Calculated properties

CdHgPBr [Pmm2] (at 2 GPa) was studied in PBEsol, where its maximum distance from Cd to its first-shell neighbors equals 2.746 Å and its ΔV/V equals -4.947 %.
Y2CdZrO6 [#14] (+3% uniaxial deformation along [100]) was studied in PBE, where its maximum distance from Cd to its first-shell neighbors equals 2.237 Å and its average transverse strain equals -0.715 %.
CdMnO2 [#12] (+1.6% uniaxial deformation along [100]) was studied in PBE, where its maximum distance from Cd to its first-shell neighbors equals 2.412 Å and its average transverse strain equals -0.530 %.
Within PBE, CdHgS2 [#25] (-3% (100) biaxial strain) is found to have a maximum distance from Cd to its first-shell neighbors of 2.557 Å and a strain perpendicular to the (100) plane of 3.007 %.
Cd2HgF6 [#71] was studied in LDA, where its maximum distance from Cd to its first-shell neighbors equals 2.308 Å.
CdMnSeTe [#8] (+1.5% uniaxial deformation along [100]) was studied in PBEsol, where its maximum distance from Cd to its first-shell neighbors equals 2.807 Å and its average transverse strain equals -0.515 %.
Within LDA, Cd6S3Se2Te [#8] (+0.5% uniaxial deformation along [100]) is found to have a maximum distance from Cd to its first-shell neighbors of 2.754 Å and an average transverse strain of -0.185 %.
Within PBEsol, Mg3Cd4SeTe6 [Cm] (-2% biaxial strain in the (001) plane) is found to have a maximum distance from Cd to its first-shell neighbors of 2.796 Å and a strain perpendicular to the (001) plane of 2.404 %.
Mg2CdO3 [#12] (-1.5% (100) biaxial strain) was studied in PBEsol, where its maximum distance from Cd to its first-shell neighbors equals 2.366 Å and its strain perpendicular to the (100) plane equals 1.327 %.
CdMnTe2 [#8] (-1.5% (001) biaxial strain) was studied in PBEsol, where its maximum distance from Cd to its first-shell neighbors equals 2.804 Å and its strain perpendicular to the (001) plane equals 1.456 %.
Within PBEsol, RbYCdN2 [#16] is found to have a maximum distance from Cd to its first-shell neighbors of 2.370 Å.
CdZn3Te4 [#8] (-1.5% (001) biaxial strain) was studied in PBEsol, where its maximum distance from Cd to its first-shell neighbors equals 2.779 Å and its strain perpendicular to the (001) plane equals 1.515 %.
CdSb [Pbca] (-0.75% biaxial strain in the (001) plane) was studied in LDA, where its maximum distance from Cd to its first-shell neighbors equals 3.019 Å and its strain perpendicular to the (001) plane equals 0.654 %.
Mg6CdZnO8 [P2/m] (+1% biaxial strain in the (010) plane) was studied in r²SCAN, where its maximum distance from Cd to its first-shell neighbors equals 2.289 Å and its strain perpendicular to the (010) plane equals -0.526 %.
Within PBE, CdZn11 [#25] (+0.5% (100) biaxial strain) is found to have a maximum distance from Cd to its first-shell neighbors of 2.995 Å.
Within r²SCAN, PbCd5S2Se4 [#8] (-0.75% uniaxial deformation along [010]) is found to have a maximum distance from Cd to its first-shell neighbors of 2.711 Å and an average transverse strain of 0.246 %.
Within PBEsol, MgCd2ZnO4 [Pm] (-1.6% biaxial strain in the (100) plane) is found to have a maximum distance from Cd to its first-shell neighbors of 2.210 Å and a strain perpendicular to the (100) plane of 2.611 %.
CdHg2Te3 [#44] was studied in PBEsol, where its maximum distance from Cd to its first-shell neighbors equals 2.815 Å.
Within PBE, CdSiO3 [#12] (-3% (100) biaxial strain) is found to have a maximum distance from Cd to its first-shell neighbors of 2.905 Å and a strain perpendicular to the (100) plane of 12.44 %.
Within PBEsol, Cd4SSe3 [#8] (+3% uniaxial deformation along [010]) is found to have a maximum distance from Cd to its first-shell neighbors of 2.640 Å and an average transverse strain of -1.123 %.
Within PBEsol, Mg5CdO6 [#12] (+1.5% (001) biaxial strain) is found to have a maximum distance from Cd to its first-shell neighbors of 2.295 Å and a strain perpendicular to the (001) plane of -0.778 %.
Within PBEsol, Cd3MgSn2O8 [#6] (+2% (100) biaxial strain) is found to have a maximum distance from Cd to its first-shell neighbors of 2.622 Å and a strain perpendicular to the (100) plane of -1.577 %.
CdHg5Te6 [#5] (+2% (001) biaxial strain) was studied in PBE, where its maximum distance from Cd to its first-shell neighbors equals 3.005 Å and its strain perpendicular to the (001) plane equals -0.838 %.
CdZn3O4 [#6] (+1% uniaxial deformation along [010]) was studied in PBEsol, where its maximum distance from Cd to its first-shell neighbors equals 2.207 Å and its average transverse strain equals -0.361 %.